rVV10 predicts that orthorhombic BaSnO₂ in Cmc2₁ has a lowest zone-center optical phonon frequency (negative if imaginary) of -115.8 cm-1.

PW91 gives tetragonal Pb₂SnTiO₆ in P4mm (remark: doubtful: it includes the strain energy of another functional's geometry) a relative energy E_rel (reference: P4/mmm structure) of -29.75 meV/atom.

HSEsol predicts that trigonal Zn₆S₃Te₂Se in P31m has a theoretical min. direct gap of 1.542 eV.

DFT (PBEsol) predicts that tetragonal SRO in I4/mcm (biaxially strained by +0.5% in the (001) plane) has a magnetization M of 0.32 μB/atom. In experiments on unstrained SrRuO3 (orthorhombic), the saturation moment per atom is 0.28 μB (low temperature).

PET-OMat-S (machine-learned potential) predicts that orthorhombic ordered InP₀.₄As₀.₆ in Imm2 ((010) plane strained biaxially by +1.5%, remaining dimensions unchanged) has an energy relative to the unstrained structure of 4.832 meV/atom and a mean biaxial stress (tension positive) of 1.748 GPa.

HSE06@PBE predicts that monoclinic ordered In₀.₅Al₀.₅N in Cm has a theoretical min. direct gap of 2.310 eV. When In0.5Al0.5N (alloy, wurtzite, P63mc) is measured, the optical gap is 2.56 eV (film, sputtered on sapphire, degenerate n-type 10^20-10^21 cm-3, Burstein-Moss shifted).

DFT (PBEsol) predicts that an ultrathin sheet of boron nitride has a hole effective mass (harmonic mean over directions) of 0.631 m₀.

CHGNet 0.3.0 (machine-learned potential) gives orthorhombic PdNiGeSi in Pmn2₁ (biaxially strained by +1.6% in the (001) plane) an energy relative to the unstrained structure of 1.404 meV/atom and a mean biaxial stress (tension positive) of 0.921 GPa.

DFT (PBE) predicts that cubic titanium arsenide in Fm3̄m (biaxially strained by -4.5% in the (001) plane) has a lowest zone-center optical phonon frequency (negative if imaginary) of 224.8 cm-1.

Stillinger-Weber (force field) gives cubic mercury telluride in F4̄3m (+2.4% [001] uniaxial strain, lateral dimensions fixed) an energy relative to the unstrained structure of 3.367 meV/atom and a uniaxial tensile stress (negative in compression) of 1.317 GPa.

DFT (PBEsol) gives Mn6ZnGeC2 in P4/mmm a formation energy from the elements of -0.12 eV per atom.

HSE06@PBE gives hexagonal Na₃Ba₃BiP₂ in P6̄ (+3.6% [0001]/[112̄0] shear strain) a theoretical energy band gap of 1.11 eV.

MACE-MPA-0 (machine-learned potential) gives WMo3 in R-3m a formation energy from the elements of 0.00 eV per atom.

DFT (PBEsol) predicts that orthorhombic In₂TaVO₈ in Amm2 (uniaxial strain ∥ [010]: -1.2%) has an energy relative to the unstrained structure of 0.845 meV/atom and a uniaxial tensile stress (negative in compression) of -1.542 GPa.

r2SCAN+D3(BJ) predicts that orthorhombic beryllium chloride in Ibam (keeping the BeBr₂ lattice) has an average nearest-neighbor distance ⟨d_NN⟩ of 2.056 angstrom and an average of the 2 shortest interatomic distances from the Cl site of 2.056 angstrom.

HSE06@PBE predicts that HfZrSnS6 in P3m1 has a theoretical energy band gap of 1.75 eV.

DFT (PBE) gives monoclinic ordered Ge₀.₇₅Si₀.₂₅O₂ in C2 (biaxially strained by -0.8% in the (010) plane) a total (electronic + ionic) dielectric constant of 5.2.

DFT (PBEsol) predicts that monoclinic HfMnPb₂Si₂ in C2/m (keeping the NbMnPb₂Si₂ lattice) has a magnetization M of 0.53 μB/atom.

DFT-LDA gives 2H-NbTe2 in P63/mmc a mean density of states in a window of roughly ±0.2 eV centred on E_F of 1.041 states/eV per atom.

DFT (PBE) predicts that hexagonal Pd₂Pb in P6₃/mmc has a theoretical energy band gap of 0.00 eV.

DFT (PBEsol) gives rhombohedral scandium aluminate in R3c (uniaxial strain ∥ [11̄00]: +1%) a hole effective mass (harmonic mean over directions) of 1.072 m₀, an energy relative to the unstrained structure of 0.848 meV/atom and a uniaxial tensile stress (negative in compression) of 2.789 GPa.

HSEsol predicts that trigonal In₂GaPAs₂ in P3m1 has a theoretical energy band gap of 0.16 eV.

DFT-LDA gives hexagonal molybdenum monocarbide in P6₃/mmc a formation energy from the elements of 0.02 eV per atom. Experimentally, MoC (phase not stated) has a formation enthalpy of -28.5 kJ/mol (298.15 K).

MACE-MPA-0 (machine-learned potential) predicts that tetragonal CoCuAl₄ in P4/mmm has a formation energy from the elements of -0.24 eV per atom.